Computed values

| crystal | symmetry | system | functional | remark | principal ¹⁷O hyperfine value (smallest in size) [MHz] | principal ¹⁷O hyperfine value (middle in size) [MHz] | principal ¹⁷O hyperfine value (largest in size) [MHz] | core-polarization part of the isotropic ¹⁷O hyperfine coupling [MHz] |
|---|---|---|---|---|---|---|---|---|
| alpha-quartz SiO2 | P3221 | vacancy on the O sublattice adjacent to a substitutional Hf impurity at the Si site (V_O–Hf_Si), charge +1, spin 1/2, about C1 symmetry, nucleus: O with 1 Si at 1.63 Å and 1 Hf at 1.88 Å, 4.57 Å from the atom with the most spin | HSE06 | this charge is never the stable one | -0.90 | -1.53 | -8.79 | 1.94 |
| monoclinic HfO2 | P21/c | N in an interstitial position adjacent to N in an interstitial position (N_i–N_i), charge +1, spin 1/2, about C1 symmetry, nucleus: O with 1 N at 1.38 Å and 3 Hf at 2.12 to 2.52 Å, 1.38 Å from the atom with the most spin | HSE06 | this charge is never the stable one | 9.27 | 12.6 | -54.4 | 16.2 |